DFT results

Compound	Symmetry	Theory	Calculated Eg (direct) [eV]
CaWS4	I41/a	DFT (PBEsol)	0.834